First-principles data

According to DFT-r2SCAN, Sc diffusion along the Σ5 (310)[001] symmetric tilt grain boundary in fcc Rh (remark: this method missed its lab check) has a segregation energy, E_seg, with respect to the most stable bulk site in Rh (negative for attraction) of -0.77 eV.